Computed values

PET-OMat-S (machine-learned potential) predicts that tin nitride (space group P31c) has a formation enthalpy of 0.25 eV per atom.
PBE+D3(BJ) predicts that orthorhombic magnesium silicon nitride has a formation enthalpy of -1.29 eV per atom.
rSCAN predicts that AuAg3In (space group R3m) (remark: doubtful: it includes the strain energy of another functional's geometry) has a formation enthalpy of 0.02 eV per atom.
DFT (PBEsol) predicts that NiSbSe4 (space group P2/m) has a formation enthalpy of -0.20 eV per atom.
PET-OMat-S (machine-learned potential) predicts that Mn2CoNi (space group Pmmm) (remark: not the ground state) has a formation enthalpy of 0.01 eV per atom.
DFT (PBE) predicts that ZrSiN2O (space group Cc) (remark: doubtful: it includes the strain energy of another functional's geometry) has a formation enthalpy of -1.79 eV per atom.
optB88-vdW predicts that Ti4Pt3CoSi8 (space group Pm) (remark: doubtful: it includes the strain energy of another functional's geometry) has a formation enthalpy of -0.43 eV per atom.
PBE+U predicts that GdTl9S6 (space group I4/m) has a formation enthalpy of -0.76 eV per atom.
DFT (PBEsol) gives PbZnSe2 (space group P63mc) a formation enthalpy of -0.43 eV per atom.
DFT (PBE) gives Ta3Co3Ge2Si (space group P-6) (remark: doubtful: it includes the strain energy of another functional's geometry) a formation enthalpy of -0.42 eV per atom.
PET-OMat-S (machine-learned potential) predicts that ordered Hf0.5Ti0.5N (space group P-6m2) has a formation enthalpy of -1.69 eV per atom.
rVV10 predicts that YGa3 (space group P63/mmc) (remark: doubtful: it includes the strain energy of another functional's geometry) has a formation enthalpy of -0.48 eV per atom.
DFT (PBEsol) predicts that LuYIn4Ga2 (space group Pmm2) has a formation enthalpy of -0.46 eV per atom.
MACE-MPA-0 (machine-learned potential) gives Au4In2Pd3Sb3 (space group P3m1) a formation enthalpy of -0.03 eV per atom.
DFT (PBE) predicts that HoNi3Ga7 (space group R-3c) has a formation enthalpy of -0.41 eV per atom.
MACE-MPA-0 (machine-learned potential) gives CuMgS2 (space group P-6m2) a formation enthalpy of -0.57 eV per atom.
DFT (PBE) gives Mg2InPO2 (space group I4/mmm) a formation enthalpy of -1.55 eV per atom.
WC predicts that GaAlO3 (space group I4/mcm) (remark: doubtful: it includes the strain energy of another functional's geometry) has a formation enthalpy of -2.06 eV per atom.
r2SCAN meta-GGA gives Mg2PtPd (space group Fm-3m) (remark: doubtful: it includes the strain energy of another functional's geometry) a formation enthalpy of -0.82 eV per atom.
PBE+U gives double perovskite Mn2SbFeO6 a formation enthalpy of -1.91 eV per atom.
DFT-LDA predicts that Ti3Ga (space group I4/mmm) has a formation enthalpy of -0.36 eV per atom.
DFT (PBE) gives La2CrVO6 (space group P4/mmm) a formation enthalpy of -2.77 eV per atom.
DFT (PBE) gives TaNbS5 (space group Pmm2) a formation enthalpy of -0.60 eV per atom.
r2SCAN meta-GGA predicts that Y4In4AlGaN10 (space group Pm) (remark: doubtful: it includes the strain energy of another functional's geometry) has a formation enthalpy of -0.82 eV per atom.